DFT results

| Compound | Space group | System | Functional | Remark | Te 3d XPS chemical shift relative to the defect-free host [eV] |
|---|---|---|---|---|---|
| zinc-blende cadmium telluride | F-43m, No. 216 | V_Te, charge +2, atom: Te with 4 Cd at 2.76 to 2.88 Å, 4.7 Å from the defect | PBEsol ΔSCF on r2SCAN geometries | such values missed their lab check, which had only other elements | 0.55 |